Calculated properties

[r2SCAN ΔSCF on r2SCAN+rVV10 geometries] hexagonal La2O3(0001) hydroxylated to 10.0 OH groups/nm², surface O atom (bonded to 2 La, and to Ta of the adsorbate; 0.1 Å above the adsorbate-free surface's top heavy atom) beside the adsorbed product of the step O-H* + Ta(NMe2)5 → O-Ta(NMe2)4* + HNMe2, coverage 0.83 per nm² (remark: its lab check passed, but had no case like this; one of several forms of this termination; the surface is metastable, as it has a lower form; the substrate's O line converged slowly; the product may have lower forms): ΔBE_initial(O 1s) vs. substrate peak = 0.63 eV